Simulation summary

The (10-10) surface of Y2SiSe (R-3m) (7.0 Å film) was studied in r2SCAN, where its work function equals 3.81 eV.

A (10-10) film of Sc3RhCu2 (≈8-Å-thick layer, film plane {211} in the underlying cubic frame, outermost Cu exchanged for Ag) was studied in PBEsol, where its work function equals 3.53 eV.